Simulation summary

[HSE06] interface model of orthorhombic Hf0.5Zr0.5O2(100) on a-SiO2, O atom (bonded to 1 Si at 1.64 Å, 1 Zr at 2.18 Å and 1 Hf at 2.35 Å; 3.9 Å from the defect's centre; 0.3 Å into the orthorhombic Hf0.5Zr0.5O2 from the interface) at an O vacancy with added 2 H (charge -2; 0.1 Å into the amorphous SiO2 from the interface) in a stack (remark: one small model of the interface; the alloy is an ordered stand-in): intrinsic-atomic-orbital (IAO) charge of O (ground state) = -0.89 e